{"formula": "Ge2Te3", "sg": "P-1", "case": "carriers: electrons", "xc": "hybrid DFT (HSE06)", "minimum direct CB1–CB2 splitting near the CBM (HSE06, up to 5 eV) [eV]": 0.47}
{"formula": "SmZnAsO", "sg": "P4/nmm", "xc": "hybrid DFT (HSE06)", "remark": "without spin-orbit coupling", "minimum direct CB1–CB2 splitting near the CBM (HSE06, up to 5 eV) [eV]": 0.00}